Computed values

Task: estimate the PBEsol result for triclinic O47RhZr24 in P1.
Answer: highest magnetic moment on any atom 0.24 Bohr magnetons and spontaneous magnetization 0.01 T

Q: What does r2SCAN+rVV10 give for tetragonal Ca4Co8GaGe7K in I4mm (remark: the magnetic order is undecided)?
A: The highest magnetic moment on any atom is 0.74 Bohr magnetons, the spontaneous magnetization is 0.00 T, the abs(P(EF)) is 0.00 % and the FM stabilisation energy against the most favourable competing order is -2 meV per magnetic atom.

Task: estimate the r²SCAN result for monoclinic Cd2MnPd5 in C2/m.
Answer: highest magnetic moment on any atom 4.21 Bohr magnetons, spontaneous magnetization 0.42 T, abs(P(EF)) 4 % and FM stabilisation energy against the most favourable competing order 16 meV per magnetic atom

Q: What does r²SCAN give for orthorhombic B8CoCr in P21212?
A: The highest magnetic moment on any atom is 0.93 Bohr magnetons, the spontaneous magnetization is 0.00 T, the abs(P(EF)) is 0.00 % and the FM stabilisation energy against the most favourable competing order is -11 meV per magnetic atom.

Q: What does r²SCAN give for rhombohedral Hf2NSc3 in R-3m (remark: the magnetic order is undecided)?
A: The highest magnetic moment on any atom is 0.42 Bohr magnetons, the spontaneous magnetization is 0.09 T, the abs(P(EF)) is 0.00 % and the FM stabilisation energy against the most favourable competing order is 0.0 meV per magnetic atom.

Task: estimate the r²SCAN result for full-Heusler Co2GeMn.
Answer: highest magnetic moment on any atom 3.17 Bohr magnetons, spontaneous magnetization 1.27 T, abs(P(EF)) 81 % and FM stabilisation energy against the most favourable competing order 149 meV per magnetic atom
Experiment gives it an ordered moment of 3.6 μB (L21, for Mn) and a saturation magnetisation of 1.307 T (bulk).

Q: What does r²SCAN give for tetragonal GdO6Rb3Sc2 in I-42d (remark: the magnetic order is undecided)?
A: The highest magnetic moment on any atom is 6.80 Bohr magnetons, the spontaneous magnetization is 0.34 T and the FM stabilisation energy against the most favourable competing order is 0.0 meV per magnetic atom.

Task: estimate the r2SCAN+U result for MnFe2Sb2(PO4)5(SO4) in P1 (remark: the magnetic order is undecided).
Answer: highest magnetic moment on any atom 4.31 Bohr magnetons, spontaneous magnetization 0.11 T and FM stabilisation energy against the most favourable competing order -4 meV per magnetic atom